{"formula": "K₄MgNi₃F₁₂", "sg": "Im3̄m", "xc": "r²SCAN", "remark": "not the ground state", "average electron effective mass [mₑ]": 1.76}
{"formula": "HfNF(100) surface", "sg": "Pmn2₁", "case": "6.6-Å-thick slab", "xc": "SevenNet-0 (machine-learned potential)", "E_surf [J/m²]": 1.32}
{"formula": "Al2SeS", "sg": "P-6m2", "case": "neutral Se-on-S antisite, 32-atom cell, from the pure elements", "xc": "PBE+D3(BJ)", "ΔE_f [eV]": 0.53}
{"formula": "tetradymite-type Sb₂SeTe₂", "case": "nanosheet, 1-layer", "xc": "RPBE+D3(BJ)", "remark": "doubtful", "orientationally averaged effective hole mass (harmonic average) [mₑ]": 0.217}